Simulation summary

| compound | space group | case | functional | remark | ΔE_sub [eV] |
|---|---|---|---|---|---|
| Al2CS | R3m | P substituting for C, under -2% of biaxial strain in the (0001) plane (on the ordered crystal's own axes), 1 in 7 | GGA-PBE | - | -0.2 |
| triclinic B3C6PN2 | P1 | oxygen replacing nitrogen (O_N) (site 2 of 2), 1 in 8 | r²SCAN+D4 | - | -0.1 |
| cubic ScN | - | carbon replacing nitrogen (C_N), 1 in 16 | SevenNet-l3i5 (machine-learned potential) | - | 3.2 |
| CdZn2O3 | P3m1 | Al substituting for Cd, 1 in 4 | MACE-MPA-0 (machine-learned potential) | - | -4.6 |
| orthorhombic Ca2Si | Pnma | sodium replacing calcium (Na_Ca) (4-fold site), 1 in 16 | r²SCAN | doubtful: it includes the strain energy of another functional's geometry | 1.2 |
| tetragonal In2AlAs3 | I-4m2 | silicon replacing aluminum (Si_Al), 1 in 5 | PET-MAD-S 1.6 (machine-learned potential) | - | 1.3 |
| Ta3Nb2C5 | R-3m | Ti substituting for Nb, 1 in 8 | r²SCAN | - | -1.0 |
| tetragonal Ac2O2BrCl | P4mm | selenium replacing chlorine (Se_Cl), 1 in 4 | MACE-MPA-0 (machine-learned potential) | - | 2.0 |
| ullmannite-type PdSbS | - | germanium replacing antimony (Ge_Sb), 1 in 8 | r²SCAN | - | 0.1 |
| monoclinic Si2CGe | Cm | bismuth replacing germanium (Bi_Ge) (site 3 of 4), 1 in 8 | r²SCAN | doubtful: it includes the strain energy of another functional's geometry | 2.3 |
| orthorhombic ThPd | Pnma | platinum replacing palladium (Pt_Pd), 1 in 16 | GGA-PBEsol | - | -0.9 |
| monoclinic Ni8GeSi3 | Pm | zinc replacing nickel (Zn_Ni) (site 5 of 8), 1 in 16 | r²SCAN+rVV10 | doubtful: it includes the strain energy of another functional's geometry | 1.3 |
| Bi3Sb3Se4Te5 | P1 | P substituting for Se (next to 3 Bi), 1 in 8 | PBE+D3(BJ) | doubtful | 1.3 |
| trigonal SnSi7 | P3m1 | indium replacing silicon (In_Si) (site 1 of 7), 1 in 28 | rSCAN | doubtful: it includes the strain energy of another functional's geometry | 0.9 |
| SrCuP | P63/mmc | Si substituting for P, 1 in 8 | GGA-PBE | - | 1.4 |
| orthorhombic LaPt2Si2 | Cmme | gallium replacing silicon (Ga_Si) (5-fold site), 1 in 12 | PET-OMat-S (machine-learned potential) | - | 0.3 |
| YNbSi4 | C2 | Ta substituting for Nb, 1 in 5 | PET-MAD-S 1.6 (machine-learned potential) | - | 0.3 |
| Nb2MoCN2 | P-6m2 | In substituting for Mo, 1 in 4 | PET-MAD-S 1.6 (machine-learned potential) | - | 2.5 |
| trigonal ZrSnSSe3 | P3m1 | chlorine replacing sulfur (Cl_S), 1 in 4 | PET-OMAD-S+D3(BJ) (machine-learned potential) | - | -0.3 |
| trigonal TiPb2S6 | P-3m1 | aluminum replacing lead (Al_Pb), 1 in 8 | LDA | doubtful: it includes the strain energy of another functional's geometry | -2.3 |
| Ge5SiN8 | I-4 | Bi substituting for Ge (site 2 of 2), 1 in 10 | r²SCAN | doubtful: it includes the strain energy of another functional's geometry | 4.8 |
| rock-salt NaH | - | magnesium replacing sodium (Mg_Na), 1 in 16 | GGA-PBEsol | - | 1.3 |
| tetragonal WMoGeSi3 | P4mm | niobium replacing molybdenum (Nb_Mo), 1 in 4 | PBE+rVV10L | doubtful: it includes the strain energy of another functional's geometry | 0.0 |
| trigonal ZrHfS2Se2 | P-3m1 | arsenic replacing sulfur (As_S), 1 in 8 | PET-OMat-S+D3(BJ) (machine-learned potential) | - | 2.6 |
| rhombohedral Sc2InGaO6 | R3 | cadmium replacing gallium (Cd_Ga), 1 in 4 | r²SCAN | - | 4.1 |
| tetragonal TiNbRu4Al2 | P4/mmm | zinc replacing aluminum (Zn_Al) (site 1 of 2), 1 in 8 | PET-OMat-S (machine-learned potential) | - | 1.7 |
| BaSrNiWO6 | F-43m | Rb substituting for Ba, 1 in 4 | GGA-PBEsol | doubtful | 4.0 |
| NbWMo2Se8 | Pmm2 | As substituting for Se (site 1 of 4), 1 in 16 | PET-MAD-S 1.6 (machine-learned potential) | doubtful: it includes the strain energy of another functional's geometry | 1.5 |
| orthorhombic CrB | Cmcm | copper replacing chromium (Cu_Cr), 1 in 12 | MACE-MPA-0 (machine-learned potential) | - | 2.3 |
| tetragonal WMoO6 | P4mm | vanadium replacing molybdenum, 1 in 4 | GGA-PBE | doubtful | 0.6 |
| 6R-CaSi2 | - | tin replacing silicon (Sn_Si) (site 1 of 2), 1 in 16 | r²SCAN | - | 0.5 |
| rhombohedral LiNbS3 | R-3 | zinc replacing lithium (Zn_Li), 1 in 6 | PET-MAD-S 1.6 (machine-learned potential) | - | 1.0 |